Computed values

Within CCSD(T)//PBE0-D3(BJ), the gas-phase reaction Cr(CO)5(PH3) → Cr(CO)4(PH3) + CO (remark: the program warned about an electronic state) is found to have a BDE at 298 K of 177.9 kJ/mol. the gas-phase reaction ZnMe(CF3) → ZnMe + CF3 was studied in r2SCAN-D4//PBE0-D3(BJ) (remark: the same calculation in ωB97M-V missed its lab check), where its BDE at 298 K equals 288.9 kJ/mol. Within r2SCAN-D4//PBE0-D3(BJ), the gas-phase reaction TiCl3I → TiCl2I + Cl is found to have a BDE at 298 K of 404.9 kJ/mol. Within ωB97M(2)//PBE0-D3(BJ), the gas-phase reaction SiH2(NHMe2) → SiH2 + HNMe2 (remark: not checked against measurements) is found to have a BDE at 298 K of 143.7 kJ/mol. Within r2SCAN-D4//PBE0-D3(BJ), the gas-phase reaction Sn(NH2)2(NMe2)2 → Sn(NH2)2(NMe2) + NMe2 (remark: not checked against measurements) is found to have a BDE at 298 K of 194.7 kJ/mol. the gas-phase reaction GeH3(CF3) → GeH2(CF3) + H was studied in ωB97M-V//PBE0-D3(BJ), where its BDE at 298 K equals 354.5 kJ/mol, its Gibbs free energy of reaction at 298 K and 1 bar equals 316 kJ/mol, its Gibbs free energy of reaction at 500 K and 1 bar equals 290 kJ/mol and its Gibbs free energy of reaction at 700 K and 1 bar equals 263 kJ/mol. Within PBE0-D3(BJ), the gas-phase reaction SiCl3(OMe) → SiCl3 + OMe (remark: not checked against measurements) is found to have a BDE at 298 K of 456.5 kJ/mol and a reaction entropy at 298 K and 1 bar of 169 J/(mol K). Within ωB97M-V//PBE0-D3(BJ), the gas-phase reaction Cu(nacnac)(NCMe) → Cu(nacnac) + MeCN (NCMe: acetonitrile, nacnac: N,N'-dimethyl-2,4-pentanediiminato) (remark: this method missed its lab check) is found to have a BDE at 298 K of 72.2 kJ/mol, a Gibbs free energy of reaction at 298 K and 1 bar of 34 kJ/mol, a Gibbs free energy of reaction at 500 K and 1 bar of 6 kJ/mol and a Gibbs free energy of reaction at 700 K and 1 bar of -23 kJ/mol.